First-principles data

| compound | symmetry | system | method | remark | result |
|---|---|---|---|---|---|
| a-InGaZnO (In:Ga:Zn = 1:3:2) | - | O atom (bonded to 1 In and 2 Ga; 3.99 Å from the defect) at an O vacancy holding one H (charge +1; as H on metal; the missing O was bonded to 2 In, 1 Ga and 1 Zn; nearest metals In at 2.1 Å, In at 2.2 Å, Ga at 2.2 Å, Zn at 2.6 Å and Zn at 3.6 Å) | r²SCAN | such values missed their lab check; a learned potential made the glass | ¹⁷O QCC (C_Q) 4.48 MHz; asymmetry parameter of the nuclear quadrupole interaction 0.32 |
| amorphous In-Ga-Zn oxide (In:Ga:Zn = 10:1:1) | - | O atom (bonded to 4 In; 3.37 Å from the defect) at an O vacancy (charge +2; the missing O was bonded to 3 In; nearest metals In at 2.1 Å, In at 2.3 Å, In at 2.5 Å, In at 2.9 Å and In at 3.4 Å) | LAK on r2SCAN geometries | such values missed their lab check; a learned potential made the glass; the sign means little, as η is near 1 | ¹⁷O QCC (C_Q) 2.16 MHz |
| a-InZnO (In:Zn = 1:5) | - | O atom (of a hydroxyl; neighbours Zn at 2.01 Å (which has 4 O), Zn at 2.03 Å (4 O), Zn at 2.10 Å (4 O); H at 0.977 Å; 0.98 Å from the defect) at interstitial H (charge -1; as a hydroxyl; nearest metals In at 2.3 Å, Zn at 2.4 Å, Zn at 2.5 Å, Zn at 2.5 Å and Zn at 2.6 Å) | HSE06 on r2SCAN geometries | such values missed their lab check; a learned potential made the glass; metals trap two of the electrons, and in HSE06 such forms are almost never as stable as charge +1 | ¹⁷O QCC (C_Q) -5.59 MHz; asymmetry parameter of the nuclear quadrupole interaction 0.13 |
| Ta(CH3C(CH2)(CH3)N) adsorbed on Al-terminated Al3Ta(110) | - | - | rev-vdW-DF2 | - | net Bader charge of the adsorbate -1.43 e; ΔΦ upon adsorption (1 adsorbate per 1.4 nm²) 0.03 eV; ω_max of the adsorbate (harmonic) 3010 1/cm |
| wurtzite Ga0.75Sc0.25N with O on 6.25% of the anion sites and compensating vacancies on 2.08% of the cation sites | - | stress-free, one quasi-random Ga35Sc12N45O3 cell | HSE06 on r2SCAN+rVV10 geometries | this method missed its lab check | calculated Eg (counting any defect levels) 3.03 eV |
| otherwise H-saturated Si(001)(2×1) | - | reaction BH3(g) → BH2* + H* (dissociative adsorption) at the two atoms of one dimer (bare Si and bare Si), lateral cell area of 2.36 nm² | HSE06-D3(BJ)//r2SCAN+rVV10 with a CCSD(T) cluster correction | not checked against measurements | reaction energy from separated reactants to product -2.11 eV |
| the aqueous cleavage of the Si-O bond of Si(OH)3-OAl(OH)2(H2O) (a cluster model of a silicate of Al) by water | - | 3 further explicit waters, in pure water, associative path | ωB97M-V/SMD//B3LYP-D4 | this method missed its lab check; the change with temperature is unreliable; the metal has fewer neighbors than in many solids, so may react far more easily than its film; the metal may hold too few waters; forms with a further bridge, which can be much lower, were left out | largest free energy barrier at 80 °C measured from the reactants or any preceding minimum 84.7 kJ mol⁻¹; per-bond log10 TST rate (rate in s⁻¹) in water alone at T = 80 °C 0.3; largest free energy barrier at 160 °C measured from the reactants or any preceding minimum 94.7 kJ mol⁻¹; per-bond log10 TST rate (rate in s⁻¹) in water alone at T = 160 °C 1.5 |
| clean (110) surface of tungsten | - | reaction Mo(C6H6)2 → C12H11Mo* + H* (by C-H scission) at a full inhibitor layer of acetic acid (bound by AcOH → C2H3O2* + ½ H2; 7.4 per nm²), less one molecule per cell,, slab cell with a surface area of 1.48 nm² | r2SCAN+rVV10 | not checked against measurements; a product has no bond to the surface, and might desorb; a structure isn't fully relaxed | reaction energy with the products still adsorbed, referenced to the separated reactants 1.09 eV |
| amorphous SiO2 with 4.1 OH per nm² | - | reaction O-H* + Hf(NMe2)4 → O-Hf(NMe2)3* + HNMe2 (Hf(NMe2)4 = tetrakis(dimethylamido)hafnium) at a full inhibitor layer of acetic acid (bound by AcOH + OH* → C2H3O2* + H2O; 3.4 per nm²), 1.45 nm² cell, gas at 10 Pa | transition-state theory on r2SCAN+rVV10 | not checked against measurements; from a constrained structure, not a true saddle; one patch of a glass that a learned potential made; the slab has a lower form; with estimated vibrations | log10 of the net rate per site in s⁻¹ at 150 °C, ignoring competing reactions -6.8; log10 of the net rate per site in s⁻¹ at 250 °C, ignoring competing reactions -6.5; log10 of the net rate per site in s⁻¹ at 350 °C, ignoring competing reactions -6.3 |
| monoclinic hafnia | P2_1/c | Hf-site Rh, charge -3, atom: Rh with 4 O at 1.99 to 2.10 Å and 1 Hf at 2.70 Å, part of the defect | r2SCAN ΔSCF | such values missed their lab check, which had only other elements | Rh 3d core-level binding energy shift relative to substitutional Rh on the Hf site in charge state -1 -3.25 eV; Rh 3d BE shift due to initial-state effects, relative to the Rh-on-Hf defect at q = -1 -3.05 eV; Rh 3d XPS shift due to final-state effects (referenced to rhodium substituting for hafnium in the -1 charge state) -0.20 eV |
| Pd + Sb system (two neutral atoms in free space) | - | zero of energy at infinitely separated atoms, lowest electronic state obtained | scalar-relativistic r2SCAN | not checked against measurements | interaction energy at a separation of 1.4 Å 43.68 eV; interaction energy at a separation of 1.5 Å 27.02 eV; interaction energy at a separation of 1.6 Å 16.27 eV; interaction energy at a separation of 1.8 Å 4.654 eV; interaction energy at a separation of 2 Å -0.025 eV; interaction energy at a separation of 2.2 Å -1.635 eV |
| MgO (magnesia) | Fm-3m | Mg-site Nb, under the most favourable growth conditions for the dopant, Δμ_Nb = 0 eV and Δμ_Mg = -1.46 eV relative to the elemental phases | r2SCAN with HSE06 band edges | not checked against measurements | E_f(q = +2, EF = E_VBM) -5.44 eV; E_f(q = +1, EF = E_VBM) -1.76 eV; E_f(q = 0, EF = E_VBM) 2.90 eV; formation energy for EF in the middle of the band gap 1.10 eV |
| gas-phase dissociation SiH2(OMe2) → SiH2 + Me2O | - | - | B2GP-PLYP-D3(BJ)//ωB97X-D3(BJ) | not checked against measurements | 0 K bond dissociation energy 0.84 eV |
| 4H-silicon carbide | P6_3mc | Si-site Al, 4H phase, 1×10²⁰ cm⁻³ defects on Si h sites, charge state -1, without free-carrier scattering, orientationally averaged | r2SCAN + T-matrix and Boltzmann transport | this method missed its lab check on dopants that give free carriers; the defect's scattering is probably a little low | lattice thermal conductivity at 300 K with a boundary scattering length of 20 nm 30.6 W/m·K; lattice thermal conductivity at 300 K with a boundary scattering length of 100 nm 84.6 W/m·K; lattice thermal conductivity at 300 K with a boundary scattering length of 1000 nm 204 W/m·K |
| amorphous TiO2 with 4.1 OH per nm² | - | reaction [C5H7O2]* + Ru(tmm)(CO)3 → [C5H7O2]Ru(tmm)(CO)2* + CO (Ru(tmm)(CO)3 = tricarbonyl(trimethylenemethane)ruthenium) at a full inhibitor layer of acetylacetone (enol) (bound by Hacac + OH* → C5H7O2* + H2O; 2.0 per nm²), 1.46 nm² cell, gas at 10 Pa | transition-state theory on optB88-vdW//r2SCAN+rVV10 | not checked against measurements; one patch of a glass that a learned potential made; with estimated vibrations | activation energy for reaction out of the adsorbed state from the Arrhenius equation at 250 °C 1.73 eV; log10[k(250 °C)/s⁻¹] for the adsorbed precursor state reacting -3.9; log10 kr (reverse reaction, kr in s⁻¹) at 250 °C 9.7; kB T² d ln k_des/dT for the gaseous product at 250 °C 0.22 eV; log10 k in s⁻¹ for the product desorption step at 250 °C 10.4; log10 of the reactive sticking coefficient at 250 °C -12.7 |
| amorphous form of InGaZnO4 | - | O atom (bonded to 1 In, 2 Ga and 1 Zn; 2.76 Å from the defect) at an O vacancy (charge +2; the missing O was bonded to 2 In and 1 Zn; nearest metals Zn at 2.1 Å, In at 2.2 Å, In at 2.4 Å, Ga at 3.1 Å and Ga at 3.4 Å) | HSE06 on r2SCAN geometries | such values missed their lab check; a learned potential made the glass | ¹⁷O QCC (C_Q) 2.33 MHz |
| gas-phase ion-pair formation e⁻ + MoCl2(OEt) → MoCl(OEt)⁺ + Cl⁻ + e⁻ | - | - | PBE0-D3(BJ)//ωB97X-D3(BJ) | not checked against measurements | reaction threshold energy from thermochemistry at 0 K 7.99 eV |
| Al + Xe system (two neutral atoms in free space) | - | energies in the center-of-mass system, collision at zero impact parameter, lowest state found | scalar-relativistic LDA | not checked against measurements | closest-approach distance at 1 eV 2.364 Å; closest-approach distance at 3 eV 2.088 Å; closest-approach distance at 10 eV 1.753 Å; closest-approach distance at 30 eV 1.437 Å; closest-approach distance at 100 eV 1.076 Å; closest-approach distance at 300 eV 0.799 Å |
| W-substituted InGaZnO4 (R3m, 11.1% of the Zn sublattice, 1.4×10²¹ cm⁻³) | - | crystalline, Ga and Zn in distinct layers, ordered neutral dopants, lattice constants fixed at pristine r2SCAN values, dopant site symmetry m, SOC neglected | r²SCAN | not checked against measurements | rigid-band Fermi level above the CBM of the pristine host at the same electron density 1.875 eV; rigid-band density of states at the Fermi level of the undoped host at the same electron concentration 3.1e+21 per eV per cm³ |
| interstitial H near the a-Al2O3/a-In3GaZn2O8 interface | - | host a-In3GaZn2O8, depth from interface 1: 0.5 Å, bonded neighbors: 1 O at q = +1, 1 In and 1 Zn at q = -1 | HSE | one site in one model; one charge is only metastable; its depth differs with its charge; this method missed its lab check; includes rebonding | mass-weighted displacement ΔQ between charge states +1 and -1 11.2 amu^½ Å |
| solid In2(C2H6NO)2(Me)4 (C2H6NO has SMILES CN(C)[O-]) | - | molecular crystal, space group P21/c, Z = 2 in the primitive cell, hypothetical structure based on the Ga analogue | rev-vdW-DF2 | the real compound may be bridged, and far less volatile | average indium–oxygen bond length 2.146 Å; average indium–carbon bond length 2.173 Å; average indium–nitrogen bond length 2.324 Å; shortest intermolecular O···H distance 2.44 Å; shortest H···H contact between neighboring molecules 2.24 Å; shortest intermolecular C···H distance 2.96 Å |
| dissociative (e,2e) ionization of gas-phase NbO(NH2)2 to NH2⁺ and neutral NbO(NH2) | - | - | r2SCAN-D4//ωB97X-D3(BJ) | not checked against measurements | reaction threshold energy from thermochemistry at 0 K 15.48 eV |
| β-Si3N4(0001) with 6.0 Cl and 6.0 NH per nm² | - | recoil ejection of NH from the surface, whole NH group kicked along the outward surface normal, 2 N–Si bonds to the surface, group's N atom 1.88 Å below the topmost atom, 1.50 nm² cell, 0 K | r2SCAN molecular dynamics | not checked against measurements | outward translational energy of desorbed NH (estimated, 11.86 eV recoil) 0.14 eV; outward translational energy of desorbed NH (estimated, 12.23 eV recoil) 0.60 eV; outward translational energy of desorbed NH (estimated, 13.31 eV recoil) 3.44 eV |
| substitutional N on the O site in amorphous In-Ga-O (In:Ga = 3:1) | - | O site originally coordinated by two Ga (1.81, 1.99 Å) and one In (2.10 Å), Fermi level at the CBM, referenced to ½N2 and ½O2 | HISS | a learned potential made the glass; not checked against measurements, and a related check on crystals missed; one site in one model; includes a lasting rearrangement of the glass | ΔEf (charge -1) 3.77 eV |